Calculated properties

Task: estimate the DFT (PBEsol) result for In4BiSe3 (I4/mmm).
Answer: density of states N(E) averaged over approximately EF ± 0.2 eV 0.367 states/eV per atom

Q: What does HSEsol+SOC give for ordered Ta0.5Nb0.5Pd3 (P-6m2, hexagonal) ((11-20) biaxial strain, ε∥ = +2%, ε⊥ = 0)?
A: The density of states N(E) averaged over approximately EF ± 0.2 eV is 0.393 states/eV per atom.

Task: estimate the MS1 result for ordered W0.375Mo0.625 (Imm2, orthorhombic).
Answer: density of states N(E) averaged over approximately EF ± 0.2 eV 0.505 states/eV per atom

Task: estimate the DFT (PBEsol) result for NbV2Sb (Cmcm, orthorhombic).
Answer: density of states N(E) averaged over approximately EF ± 0.2 eV 0.823 states/eV per atom